defect chalcopyrite zinc aluminum telluride, magnesium replacing aluminum, site 2b at 0 0 0.5
functional: HSE
transition level above valence band (0/-1): 0.09 eV
transition level below conduction band (0/-1): 2.35 eV

zircon-type yttrium orthoarsenate, nitrogen replacing oxygen
functional: r2SCAN with HSE06 band edges
transition level above valence band (+1/0): 1.44 eV
transition level below conduction band (+1/0): 4.67 eV
transition level above valence band (0/-1): 2.97 eV
transition level below conduction band (0/-1): 3.14 eV